First-principles data

Bi on Si's site next to C on Si's site in diamond cubic Si (Fd-3m) (in its lowest form at each charge) was studied in HSE06, where its formation enthalpy change ΔH_f of the defect (q = +1, E_F = E_VBM) at -1.5% hydrostatic volumetric strain equals -74 meV, its formation enthalpy change ΔH_f of the defect (q = +1, E_F = E_VBM) at +1.5% hydrostatic volumetric strain equals 70 meV, its E_f(ε) − E_f(0) for charge state q = +1 with E_F at the VBM, biaxial strain ε = -2% in the (001) plane, most favorable orientation equals -37 meV, its E_f(ε) − E_f(0) for charge state q = +1 with E_F at the VBM, biaxial strain ε = +2% in the (001) plane, most favorable orientation equals 278 meV, its formation energy at -1% strain under [110] uniaxial stress relative to the unstrained crystal, charge state +1, energetically most favourable orientation, Fermi level at the valence band maximum equals 35 meV and its formation energy at +1% strain under [110] uniaxial stress relative to the unstrained crystal, charge state +1, energetically most favourable orientation, Fermi level at the valence band maximum equals 57 meV. A copper–scandium defect pair (Cu(i)–Sc(Hf)) in monoclinic hafnia (P2_1/c) (lowest-energy configuration for each charge state) was studied in HSE06 (remark: not checked against measurements), where its formation enthalpy change ΔH_f of the defect (q = +2, E_F = E_VBM) at -1.5% hydrostatic volumetric strain equals 106 meV, its formation enthalpy change ΔH_f of the defect (q = +2, E_F = E_VBM) at +1.5% hydrostatic volumetric strain equals -132 meV, its ΔE_form (-2% biaxial strain, (001) plane, q = +2, E_F at VBM) equals 171 meV, its ΔE_form (+2% biaxial strain, (001) plane, q = +2, E_F at VBM) equals -254 meV, its formation energy relative to the unstrained crystal at -1% strain under [100] uniaxial stress, charge +2, Fermi energy at the valence band edge equals 48 meV and its formation energy relative to the unstrained crystal at +1% strain under [100] uniaxial stress, charge +2, Fermi energy at the valence band edge equals -54 meV. Within HSE06, a fluorine–beryllium defect pair (F(C)–Be(Si)) in 4H-silicon carbide (lowest-energy configuration for each charge state) (remark: not checked against measurements) is found to have a formation enthalpy change ΔH_f of the defect (q = -1, E_F = E_VBM) at -1.5% hydrostatic volumetric strain of 41 meV, a formation enthalpy change ΔH_f of the defect (q = -1, E_F = E_VBM) at +1.5% hydrostatic volumetric strain of -51 meV, a ΔE_form (-2% biaxial strain, (001) plane, q = -1, E_F at VBM) of -230 meV, a ΔE_form (+2% biaxial strain, (001) plane, q = -1, E_F at VBM) of -106 meV, a formation energy at -1% strain under [100] uniaxial stress relative to the unstrained crystal, charge state -1, energetically most favourable orientation, Fermi level at the valence band maximum of -219 meV and a formation energy at +1% strain under [100] uniaxial stress relative to the unstrained crystal, charge state -1, energetically most favourable orientation, Fermi level at the valence band maximum of -96 meV. Within HSE06, indium-site niobium (Nb(In)) in zinc-blende indium phosphide (F-43m) (lowest-energy configuration for each charge state) is found to have a formation enthalpy change ΔH_f of the defect (q = +2, E_F = E_VBM) at -1.5% hydrostatic volumetric strain of 4 meV, a formation enthalpy change ΔH_f of the defect (q = +2, E_F = E_VBM) at +1.5% hydrostatic volumetric strain of -4 meV, an E_f(ε) − E_f(0) for charge state q = +2 with E_F at the VBM, biaxial strain ε = -2% in the (001) plane, most favorable orientation of 134 meV, an E_f(ε) − E_f(0) for charge state q = +2 with E_F at the VBM, biaxial strain ε = +2% in the (001) plane, most favorable orientation of 234 meV, a formation energy at -1% strain under [110] uniaxial stress relative to the unstrained crystal, charge state +2, energetically most favourable orientation, Fermi level at the valence band maximum of 101 meV and a formation energy at +1% strain under [110] uniaxial stress relative to the unstrained crystal, charge state +2, energetically most favourable orientation, Fermi level at the valence band maximum of 61 meV. A titanium–silicon defect pair (Ti(Al)–Si(Al)) in 2H-aluminum nitride (lowest-energy configuration for each charge state) was studied in HSE06 (remark: not checked against measurements), where its formation enthalpy change ΔH_f of the defect (q = +1, E_F = E_VBM) at -1.5% hydrostatic volumetric strain equals 26 meV, its formation enthalpy change ΔH_f of the defect (q = +1, E_F = E_VBM) at +1.5% hydrostatic volumetric strain equals -24 meV, its ΔE_form (-2% biaxial strain, (001) plane, q = +1, E_F at VBM) equals -26 meV, its ΔE_form (+2% biaxial strain, (001) plane, q = +1, E_F at VBM) equals 28 meV, its formation energy at -1% strain under [100] uniaxial stress relative to the unstrained crystal, charge state +1, energetically most favourable orientation, Fermi level at the valence band maximum equals -26 meV and its formation energy at +1% strain under [100] uniaxial stress relative to the unstrained crystal, charge state +1, energetically most favourable orientation, Fermi level at the valence band maximum equals -12 meV. Hf on Si's site next to N on O's site in alpha-quartz SiO2 (P3221) (in its lowest form at each charge) was studied in HSE06 (remark: the supercell may bias an open shell's anisotropy; not checked against measurements), where its formation enthalpy change ΔH_f of the defect (q = +1, E_F = E_VBM) at -1.5% hydrostatic volumetric strain equals 36 meV, its formation enthalpy change ΔH_f of the defect (q = +1, E_F = E_VBM) at +1.5% hydrostatic volumetric strain equals -23 meV, its ΔE_form (-2% biaxial strain, (001) plane, q = +1, E_F at VBM) equals 101 meV, its ΔE_form (+2% biaxial strain, (001) plane, q = +1, E_F at VBM) equals -34 meV, its formation energy at -1% strain under [100] uniaxial stress relative to the unstrained crystal, charge state +1, energetically most favourable orientation, Fermi level at the valence band maximum equals -72 meV and its formation energy at +1% strain under [100] uniaxial stress relative to the unstrained crystal, charge state +1, energetically most favourable orientation, Fermi level at the valence band maximum equals -89 meV. In on Ga's site next to interstitial O in β-Ga2O3 (C2/m) (in its lowest form at each charge) was studied in HSE06 (remark: not checked against measurements), where its formation enthalpy change ΔH_f of the defect (q = -2, E_F = E_VBM) at -1.5% hydrostatic volumetric strain equals 254 meV, its formation enthalpy change ΔH_f of the defect (q = -2, E_F = E_VBM) at +1.5% hydrostatic volumetric strain equals -250 meV, its ΔE_form (+2% biaxial strain, (001) plane, q = -2, E_F at VBM) equals -593 meV, its formation energy relative to the unstrained crystal at -1% strain under [100] uniaxial stress, charge -2, Fermi energy at the valence band edge equals -62 meV and its formation energy relative to the unstrained crystal at +1% strain under [100] uniaxial stress, charge -2, Fermi energy at the valence band edge equals 58 meV. A hydrogen–aluminum defect pair (H(i)–Al(Si)) in tetragonal HfSiO4 (hafnium silicate) (I4_1/amd) (lowest-energy configuration for each charge state) was studied in HSE06 (remark: not checked against measurements), where its ΔE^f (q = 0, hydrostatic, ΔV/V_0 = -1.5%) equals 123 meV, its ΔE^f (q = 0, hydrostatic, ΔV/V_0 = +1.5%) equals -121 meV, its ΔE_form (-2% biaxial strain, (001) plane, q = 0) equals 139 meV, its ΔE_form (+2% biaxial strain, (001) plane, q = 0) equals -110 meV, its strain-induced shift in formation energy for the lowest-energy defect orientation, uniaxial stress along [100], -1% strain, q = 0 equals 0 meV and its strain-induced shift in formation energy for the lowest-energy defect orientation, uniaxial stress along [100], +1% strain, q = 0 equals -60 meV. Within HSE06, a manganese–beryllium defect pair (Mn(Ga)–Be(Ga)) in wurtzite gallium nitride (lowest-energy configuration for each charge state) (remark: not checked against measurements) is found to have a formation enthalpy change ΔH_f of the defect (q = -1, E_F = E_VBM) at -1.5% hydrostatic volumetric strain of -108 meV, a formation enthalpy change ΔH_f of the defect (q = -1, E_F = E_VBM) at +1.5% hydrostatic volumetric strain of 98 meV, a ΔE_form (-2% biaxial strain, (001) plane, q = -1, E_F at VBM) of -261 meV, a ΔE_form (+2% biaxial strain, (001) plane, q = -1, E_F at VBM) of -12 meV, a formation energy at -1% strain under [100] uniaxial stress relative to the unstrained crystal, charge state -1, energetically most favourable orientation, Fermi level at the valence band maximum of -75 meV and a formation energy at +1% strain under [100] uniaxial stress relative to the unstrained crystal, charge state -1, energetically most favourable orientation, Fermi level at the valence band maximum of -14 meV. Within HSE06, a silicon–chlorine defect pair (Si(Al)–Cl(O)) in sapphire (aluminum oxide) (lowest-energy configuration for each charge state) (remark: not checked against measurements) is found to have a ΔE^f (q = 0, hydrostatic, ΔV/V_0 = -1.5%) of 459 meV, a ΔE^f (q = 0, hydrostatic, ΔV/V_0 = +1.5%) of -456 meV, a ΔE_form (-2% biaxial strain, (001) plane, q = 0) of 1011 meV, a ΔE_form (+2% biaxial strain, (001) plane, q = 0) of -1043 meV, a strain-induced shift in formation energy for the lowest-energy defect orientation, uniaxial stress along [100], -1% strain, q = 0 of 150 meV and a strain-induced shift in formation energy for the lowest-energy defect orientation, uniaxial stress along [100], +1% strain, q = 0 of -212 meV. Within HSE06, Ca on Y's site next to N on O's site in cubic Y2O3 (Ia-3) (in its lowest form at each charge) (remark: the supercell may bias an open shell's anisotropy; not checked against measurements) is found to have a formation enthalpy change ΔH_f of the defect (q = -1, E_F = E_VBM) at -1.5% hydrostatic volumetric strain of 90 meV, a formation enthalpy change ΔH_f of the defect (q = -1, E_F = E_VBM) at +1.5% hydrostatic volumetric strain of -92 meV, an E_f(ε) − E_f(0) for charge state q = -1 with E_F at the VBM, biaxial strain ε = -2% in the (001) plane, most favorable orientation of 33 meV, an E_f(ε) − E_f(0) for charge state q = -1 with E_F at the VBM, biaxial strain ε = +2% in the (001) plane, most favorable orientation of -213 meV, a formation energy at -1% strain under [110] uniaxial stress relative to the unstrained crystal, charge state -1, energetically most favourable orientation, Fermi level at the valence band maximum of 6 meV and a formation energy at +1% strain under [110] uniaxial stress relative to the unstrained crystal, charge state -1, energetically most favourable orientation, Fermi level at the valence band maximum of -54 meV.